DFT results

crystal  system  method  remark  vibrational frequency of Cl in the fixed host (lowest of three modes) [cm⁻¹]  vibrational frequency of Cl in the fixed host (middle of three modes) [cm⁻¹]  vibrational frequency of Cl in the fixed host (highest of three modes) [cm⁻¹]
Cl absorbed interstitially just under the Al-terminated (001) surface of CuAl₂ (θ phase)  areal chlorine concentration 1.4 nm⁻², lowest-energy configuration with the atom 2.15–5 Å below the surface  rev-vdW-DF2  metastable, as a structure with a displaced host atom lies lower  158  170  254